the reaction CH3CHCHC* → CH2CHCHC* + H* on Ru(0001) / r²SCAN+rVV10//rev-vdW-DF2 (remark: not checked against measurements) / reaction energy (each species adsorbed separately): -0.46 eV
amorphous InGaZnO4 of low density (5.24 g/cm³), O atom (bonded to 2 In and 1 Zn at 1.85 to 2.10 Å), defect-free, quenched sample 3 / HSE06 on r²SCAN geometries (remark: such values missed their lab check; a learned potential made the glass) / quadrupole coupling C_Q of ¹⁷O: 5.10 MHz